Simulation summary

bond-order (force field) gives ordered CdSe₀.₇₅Te₀.₂₅ (Cm) (shear strain of +3.38% between the [010] and [100] directions) an energy relative to the unstrained cell of 1.563 meV/atom and a shear stress of 0.524 GPa. PET-OMat-S (machine-learned potential) gives tausonite (SrTiO₃) (under uniaxial strain of +2.4% in the [111] direction) an energy relative to the unstrained cell of 5.746 meV/atom and a uniaxial stress, positive in tension of 6.176 GPa. GFN1-xTB (tight binding) predicts that Bi5Sb3Se12 (Pm) (+1.8% shear strain between [100] and [010]) has an energy relative to the unstrained cell of 0.840 meV/atom and a shear stress of 0.675 GPa. PET-OMAD-S (machine-learned potential) gives SiC (Amm2) (+2% (001) biaxial strain) an energy relative to the unstrained cell of 9.248 meV/atom and a mean in-plane stress, positive in tension of 6.562 GPa. PET-OMat-S (machine-learned potential) gives a nanosheet of CoO₂ (ε_yy = +3.2%, other strain components zero, y in-plane and ⊥ shortest lattice vector) an energy relative to the unstrained cell of 9.493 meV/atom and a uniaxial stress, positive in tension of 4.008 N/m. PET-OMat-S (machine-learned potential) predicts that MnPtNi₂ (Pmmm) (under uniaxial strain of +0.5% in the [001] direction) has an energy relative to the unstrained cell of 0.194 meV/atom and a uniaxial stress, positive in tension of 0.975 GPa. MACE-MPA-0 (machine-learned potential) predicts that cubic V₃Si (+1% (001) biaxial strain) has an energy relative to the unstrained cell of 2.081 meV/atom and a mean in-plane stress, positive in tension of 2.554 GPa. GFN1-xTB (tight binding) gives ordered W₀.₅Mo₀.₅SSe (Cm) (+1% equibiaxial strain in (100), other strain components zero) an energy relative to the unstrained cell of 2.197 meV/atom and a mean in-plane stress, positive in tension of 1.900 GPa. PBE gives CuAu-I ordered In₀.₅Ga₀.₅As (P4̄m2) (+1.5% equibiaxial strain in (001), other strain components zero) an energy relative to the unstrained cell of 4.094 meV/atom and a mean in-plane stress, positive in tension of 1.725 GPa. PBEsol predicts that corundum-type Ga₂O₃ (under uniaxial strain of -1.2% in the [112̄0] direction) has an energy relative to the unstrained cell of 1.371 meV/atom and a uniaxial stress, positive in tension of -3.050 GPa. PBEsol predicts that In₇P₆As (R3m) (+1.6% (0001) biaxial strain) has an energy relative to the unstrained cell of 5.345 meV/atom and a mean in-plane stress, positive in tension of 2.049 GPa. rev-vdW-DF2 predicts that ordered GeS₀.₂₅Te₀.₇₅ (Pm) (+1.5% (010) biaxial strain) has an energy relative to the unstrained cell of 2.496 meV/atom and a mean in-plane stress, positive in tension of 1.038 GPa. Tersoff (force field) predicts that ordered Si₀.₅Ge₀.₅ (Pm) (+1% (001) biaxial strain) has an energy relative to the unstrained cell of 2.582 meV/atom and a mean in-plane stress, positive in tension of 1.928 GPa. PBEsol predicts that ordered NiGe₀.₂₅Si₀.₇₅ (Pm) (-3% (001) biaxial strain) (remark: doubtful) has an energy relative to the unstrained cell of 20.33 meV/atom. CHGNet 0.3.0 (machine-learned potential) gives ZrTi₃NbN₅ (I4mm) (+2.4% (001) biaxial strain) an energy relative to the unstrained cell of 11.16 meV/atom and a mean in-plane stress, positive in tension of 6.967 GPa. PBE+D3(BJ) predicts that ordered Sn₀.₃₇₅Ge₀.₃₇₅Si₀.₂₅ (Pmm2) (under uniaxial strain of -1% in the [010] direction) has an energy relative to the unstrained cell of 0.822 meV/atom and a uniaxial stress, positive in tension of -0.988 GPa. optB88-vdW predicts that CdZn₂S₂Se (I4̄m2) (under uniaxial strain of +2% in the [100] direction) has an energy relative to the unstrained cell of 1.863 meV/atom and a uniaxial stress, positive in tension of 1.258 GPa. Stillinger-Weber (force field) predicts that CdHg2Zn2S5 (Imm2) (+1.5% biaxial strain in the (010) plane) has an energy relative to the unstrained cell of 3.842 meV/atom and a mean in-plane stress, positive in tension of 1.793 GPa. MACE-MPA-0 (machine-learned potential) predicts that Ti₄HgPbC₂ (P6̄m2) (-1% (112̄0) biaxial strain) has an energy relative to the unstrained cell of 2.544 meV/atom and a mean in-plane stress, positive in tension of -2.678 GPa. MACE-MPA-0 (machine-learned potential) gives YSc₄In₃N₈ (Pm) (-1% (001) biaxial strain) an energy relative to the unstrained cell of 3.039 meV/atom and a mean in-plane stress, positive in tension of -3.976 GPa. PET-OMat-S (machine-learned potential) gives NbZr₂O₆ (P3̄m1) (+3.6% (0001) biaxial strain) an energy relative to the unstrained cell of 24.45 meV/atom and a mean in-plane stress, positive in tension of 9.360 GPa. MEAM (force field) predicts that Fe₃Co₂ (I4/mmm) (+0.75% (001) biaxial strain) has an energy relative to the unstrained cell of 0.747 meV/atom and a mean in-plane stress, positive in tension of 1.379 GPa. MACE-MPA-0 (machine-learned potential) predicts that ordered Cd₀.₂₅Mg₀.₇₅O (Cm) (shear strain of +3.6% between the [010] and [001] directions) has an energy relative to the unstrained cell of 1.724 meV/atom and a shear stress of 1.170 GPa. PET-MAD-S 1.6 (machine-learned potential) gives a nanosheet of PbGeS₂Se₂ (biaxial in-plane strain ε = +2.4%) an energy relative to the unstrained cell of 11.74 meV/atom and a mean in-plane stress, positive in tension of 1.870 N/m.